DFT results

Task: estimate the DFT-r2SCAN result for monoclinic ordered Ge$_{0.5}$Si$_{0.5}$O$_2$ (space group #14) (uniaxial strain ε = +0.75% along [001]).
Answer: conduction-band effective mass 0.38 m_e

Task: estimate the DFT-PBE result for Mg4ZnO5 (space group I4/m).
Answer: conduction-band effective mass 0.32 m_e

Q: What does DFT-r2SCAN give for LiGaC (space group F-43m)?
A: The conduction-band effective mass is 0.29 m_e.

Task: estimate the vdW-DF-cx result for monoclinic ZnSnO$_2$ (space group #11).
Answer: conduction-band effective mass 0.46 m_e